Computed values

Formula; System; Functional; Remark; IR intensity gain per cell, expressed as a single line of equal peak height [km/mol]
Ir(111) with no preadsorbed species; gain peak (mostly the symmetric N-H stretch of NH2 bonded to two Ir) in the infrared difference spectrum (after less before, reacting groups only, field normal to the surface, 20 cm-1 line width) of the step N2H4 → NH2* + NH2* (N2H4 dissociates at its N-N bond), lateral cell size 1.0 nm²; r²SCAN+rVV10; "not checked against measurements; the product may have lower forms"; 1.1
SiO2(101) (α-cristobalite, 4.9 single silanols/nm²); "gain peak (mostly the O-H stretch of weakly hydrogen-bonded OH bonded to Si; the 3rd highest in wavenumber of 3 such) in the infrared difference spectrum (after less before, reacting groups only, field normal to the surface, 20 cm-1 line width) of the step O-MoOCl3* + H → O-MoOCl2* + HCl (earlier: MoOCl4 binds at O-H and loses Cl as HCl), lateral cell size 1.6 nm²"; r²SCAN+rVV10; "not checked against measurements; the product may have lower forms"; 94
β-Si3N4(0001) (NH2: 6.0 nm⁻², NH: 6.0 nm⁻²); gain peak (mostly the N-H stretch of hydrogen-bonded NH2 bonded to Hf and Si) in the infrared difference spectrum (after less before, reacting groups only, field normal to the surface, 20 cm-1 line width) of the step N-HfCl2(NH2)* + NH3 → N-HfCl(NH2)2* + HCl (earlier: HfCl4 binds at N-H and loses Cl as HCl, then NH3 replaces the grafted group's Cl with NH2, releasing HCl), lateral cell size 1.5 nm²; r²SCAN+rVV10; "not checked against measurements; the product may have lower forms"; 13
hydroxylated α-Al2O3(0001), with 15.3 bridging OH per nm²; gain peak (mostly the O-H stretch of hydrogen-bonded OH bonded to two Al and Ti) in the infrared difference spectrum (after less before, reacting groups only, field normal to the surface, 20 cm-1 line width) of the step O-SiMe3* + TiCl4 → O-TiCl3* + SiMe3Cl (earlier: SiMe3(NMe2) binds at O-H and loses NMe2 as HNMe2), 1.4 nm² cell; r²SCAN+rVV10; "not checked against measurements; the product may have lower forms"; 3.7
bare monoclinic ZrO2(-111); "gain peak (mostly the C-H stretch of CH3 bonded to N; the lower in wavenumber of 2 such) in the infrared difference spectrum (after less before, reacting groups only, field normal to the surface, 20 cm-1 line width) of the step SiMe3(NMe2) → SiMe3* + NMe2*, 1.3 nm² cell"; r²SCAN+rVV10; "not checked against measurements; the product may have lower forms"; 11
bare Mo(110); gain peak (mostly the antisymmetric C-H stretch of CH3 bonded to C) in the infrared difference spectrum (after less before, reacting groups only, field normal to the surface, 20 cm-1 line width) of the step SiH3(NiPr2) → SiH3* + NiPr2*, 1.1 nm² cell; r²SCAN+rVV10; "not checked against measurements; the product may have lower forms"; 15
H-terminated Ge(100)-(2×1) (one H per dimer atom); gain peak (mostly the symmetric C-H stretch of CH3 bonded to C) in the infrared difference spectrum (after less before, reacting groups only, field normal to the surface, 20 cm-1 line width) of the step Ge-H* + Hf(NEtMe)4 → Ge-Hf(NEtMe)3* + HNEtMe, lateral cell size 1.3 nm²; r²SCAN+rVV10; "not checked against measurements; the product may have lower forms"; 57
clean Si(001)-2×1; gain peak (mostly the antisymmetric stretch of H bonded to two Si) in the infrared difference spectrum (after less before, reacting groups only, field normal to the surface, 20 cm-1 line width) of the step Si2H6(g) → Si2H5* + H* (at the two atoms of one dimer (bare Si and bare Si)), 2.4 nm² cell; r²SCAN+rVV10; "not checked against measurements; the product may have lower forms"; 100
bare AlN(10-10) surface with no adsorbates; gain peak (mostly the C-H stretch of CH3 bonded to N) in the infrared difference spectrum (after less before, reacting groups only, field normal to the surface, 20 cm-1 line width) of the step Hf(NMe2)4 → Hf(NMe2)3* + NMe2*, lateral cell size 0.9 nm²; r²SCAN+rVV10; "not checked against measurements; the product may have lower forms"; 39
adsorbate-free monoclinic HfO2(-111); "gain peak (mostly the rock of CH3 bonded to N; the lower in wavenumber of 2 such) in the infrared difference spectrum (after less before, reacting groups only, field normal to the surface, 20 cm-1 line width) of the step SiMe2(NMe2)2 → SiMe2(NMe2)* + NMe2*, lateral cell size 1.3 nm²"; r²SCAN+rVV10; "not checked against measurements; the product may have lower forms"; 1.3